Task: estimate the r2SCAN meta-GGA result for La₂FeNiSi₄ (#38).
Answer: electrons per atom (filled shells, Ni 3d) 8.9, band centre from the Fermi level (filled shells, Ni 3d) -2.12 eV, electrons per atom (filled shells, Si 3p) 2.9 and band centre from the Fermi level (filled shells, Si 3p) -3.41 eV

Q: What does r2SCAN meta-GGA give for Li₃ScCd₄ (#123)?
A: The electrons per atom (filled shells, Sc 3d) is 2.2, the band centre from the Fermi level (filled shells, Sc 3d) is -1.19 eV, the electrons per atom (filled shells, Cd 4d) is 10 and the band centre from the Fermi level (filled shells, Cd 4d) is -9.01 eV.

Task: estimate the r2SCAN meta-GGA result for Sr₃CuAg₃ (#12).
Answer: electrons per atom (filled shells, Cu 3d) 9.9, band centre from the Fermi level (filled shells, Cu 3d) -2.64 eV, electrons per atom (filled shells, Ag 4d) 9.9 and band centre from the Fermi level (filled shells, Ag 4d) -5.07 eV

Q: What does r2SCAN meta-GGA give for YSc₂Pt₃ (#123)?
A: The electrons per atom (filled shells, Y 4d) is 2.1, the band centre from the Fermi level (filled shells, Y 4d) is -2.96 eV, the electrons per atom (filled shells, Sc 3d) is 1.8, the band centre from the Fermi level (filled shells, Sc 3d) is -3.06 eV, the electrons per atom (filled shells, Pt 5d) is 9.0 and the band centre from the Fermi level (filled shells, Pt 5d) is -3.68 eV.

Q: What does r2SCAN+rVV10 give for BaYAlTe4 (P21/m)?
A: The electrons per atom (filled shells, Ba 5p) is 6.0, the band centre from the valence band top (filled shells, Ba 5p) is -13.79 eV, the electrons per atom (filled shells, Y 4d) is 1.7, the electrons per atom (filled shells, Al 3p) is 1.9, the electrons per atom (filled shells, Te 5s) is 1.7 and the band centre from the valence band top (filled shells, Te 5s) is -10.82 eV.

Task: estimate the r2SCAN meta-GGA result for MoNi2Au (P4/mmm).
Answer: electrons per atom (filled shells, Mo 4d) 5.3, band centre from the Fermi level (filled shells, Mo 4d) -2.95 eV, electrons per atom (filled shells, Ni 3d) 8.8, band centre from the Fermi level (filled shells, Ni 3d) -1.82 eV, electrons per atom (filled shells, Au 5d) 9.7 and band centre from the Fermi level (filled shells, Au 5d) -4.86 eV

Task: estimate the r2SCAN meta-GGA result for Na₂TlRhO₄ (#10).
Answer: electrons per atom (filled shells, Tl 6s) 0.9, band centre from the valence band top (filled shells, Tl 6s) -6.04 eV, electrons per atom (filled shells, Tl 6p) 0.7, band centre from the valence band top (filled shells, Tl 6p) -4.39 eV, electrons per atom (filled shells, Rh 4d) 7.3 and band centre from the valence band top (filled shells, Rh 4d) -2.21 eV

Task: estimate the r2SCAN meta-GGA result for Ag₆SeF₅ (#12).
Answer: electrons per atom (filled shells, Ag 4d) 9.8, band centre from the Fermi level (filled shells, Ag 4d) -2.57 eV, electrons per atom (filled shells, Se 4p) 4.6, band centre from the Fermi level (filled shells, Se 4p) -3.32 eV, electrons per atom (filled shells, F 2p) 5.7 and band centre from the Fermi level (filled shells, F 2p) -4.18 eV

Task: estimate the r2SCAN meta-GGA result for Ca₂Ni₃CuGe₄ (#115).
Answer: electrons per atom (filled shells, Ge 4p) 3.3 and band centre from the Fermi level (filled shells, Ge 4p) -3.22 eV

Task: estimate the r2SCAN+U result for Na₃Sc₃CrO₈ (#166).
Answer: electrons per atom (filled shells, Sc 3d) 1.2, band centre from the valence band top (filled shells, Sc 3d) -2.87 eV, electrons per atom (filled shells, Cr 3d) 3.9, band centre from the valence band top (filled shells, Cr 3d) -2.88 eV, electrons per atom (filled shells, O 2p) 5.0 and band centre from the valence band top (filled shells, O 2p) -2.39 eV

Q: What does r2SCAN meta-GGA give for YAgSeS (#35)?
A: The electrons per atom (filled shells, Ag 4d) is 9.8, the band centre from the valence band top (filled shells, Ag 4d) is -3.72 eV, the electrons per atom (filled shells, Y 4d) is 1.8, the electrons per atom (filled shells, Se 4p) is 4.8, the band centre from the valence band top (filled shells, Se 4p) is -2.77 eV and the electrons per atom (filled shells, S 3p) is 4.9.

Task: estimate the r2SCAN+rVV10 result for C14H14MnN10 (P-1).
Answer: electrons per atom (filled shells, H 1s) 0.6 and band centre from the valence band top (filled shells, H 1s) -6.51 eV

Task: estimate the r2SCAN meta-GGA result for LaY₂Ni₂B₂N₃ (#139).
Answer: electrons per atom (filled shells, Ni 3d) 8.7, band centre from the Fermi level (filled shells, Ni 3d) -2.50 eV, electrons per atom (filled shells, B 2p) 2.3, band centre from the Fermi level (filled shells, B 2p) -4.63 eV, electrons per atom (filled shells, N 2p) 4.0 and band centre from the Fermi level (filled shells, N 2p) -3.80 eV

Task: estimate the r2SCAN meta-GGA result for RhInGa (#62).
Answer: electrons per atom (filled shells, Rh 4d) 8.4, band centre from the Fermi level (filled shells, Rh 4d) -2.59 eV, electrons per atom (filled shells, In 5s) 1.0, band centre from the Fermi level (filled shells, In 5s) -5.79 eV, electrons per atom (filled shells, In 5p) 1.9 and band centre from the Fermi level (filled shells, In 5p) -3.82 eV

Task: estimate the r2SCAN meta-GGA result for La₂RhAgZn₄ (#38).
Answer: electrons per atom (filled shells, La 5d) 2.7, band centre from the Fermi level (filled shells, La 5d) -2.32 eV, electrons per atom (filled shells, La 4f) 0.2, band centre from the Fermi level (filled shells, La 4f) -1.55 eV, electrons per atom (filled shells, Rh 4d) 8.6 and band centre from the Fermi level (filled shells, Rh 4d) -2.23 eV

Task: estimate the r2SCAN meta-GGA result for Ni₂RuPt (#123).
Answer: electrons per atom (filled shells, Ni 3d) 8.8, band centre from the Fermi level (filled shells, Ni 3d) -1.99 eV, electrons per atom (filled shells, Ru 4d) 7.2, band centre from the Fermi level (filled shells, Ru 4d) -3.29 eV, electrons per atom (filled shells, Pt 5d) 9.0 and band centre from the Fermi level (filled shells, Pt 5d) -3.74 eV